DFT results

Calculations on In3Ga4P3Sb4 [R3m, #160] (uniaxially strained by +1.5% along [0001]) with BEEF-vdW yield a volume of 29.3 Å³/atom. With r²SCAN, we obtain for Sc2VNiO6 [P2_1/c, #14] a net magnetic moment μ of 0.30 μB/atom.